Calculated properties

We ran perturbation theory (r2SCAN) on InSbSi₂Te₆ in R3 (temperature: 600, bands: hse06, carriers: electrons, doping: 19) and found that its optical dielectric constant (AMSET input) is 13.3.
When CuPt₃O₄ (copper platinum oxide) in Pmna is calculated with r2SCAN+rVV10, the mean atomic volume is 12.2 A^3/atom.